First-principles data

rhombohedral Sr$_{3}$InCrO$_{6}$ (space group R$\bar{3}$c), T = 300 K | r2SCAN+U | third- to second-order force ratio F$_{3}$/F$_{2}$ in percent at classical thermal displacements: 14 | percentage of the inverse lifetime of heat-carrying phonons due to four-phonon collisions: 4 | percent of lattice heat conduction due to interband phonon tunneling: 8